First-principles data

formula	symmetry	method	remark	ions' part of the Pockels coefficient (r51) [pm/V]	ions' part of the Pockels coefficient (r13) [pm/V]
CaZr(AsO4)2	I-4m2, No. 119	DFT-r2SCAN	signs depend on the cell's orientation	2.45	1.66